First-principles data

| formula | system | method | remark | result |
|---|---|---|---|---|
| bilayer of GaSe-type GaInSe2 (Se-In-Ga-Se from the bottom) on ZrSe2 in AbC BccB stacking | atomic planes listed from the bottom, A/B/C for anions, layers strained to share one in-plane unit cell | rev-vdW-DF2 | not checked against measurements; sensitive to the choice of valence shells | energy relative to AbC AbbA stacking 17.51 meV per unit cell; d_int (distance between the layers' facing atomic planes) 3.126 Å |
| a parallel bilayer of GaSe-type AlS on PtS2 midway between AbC AbbA and AbC BccB stacking | sites lettered from the bottom, anions in capitals, strained to a common lattice | DFT (LDA) | not checked against measurements | energy relative to AbC AbbA stacking 18.45 meV per unit cell; d_int (distance between the layers' facing atomic planes) 3.068 Å; dipole potential step (upper vacuum relative to lower vacuum) 199.0 mV |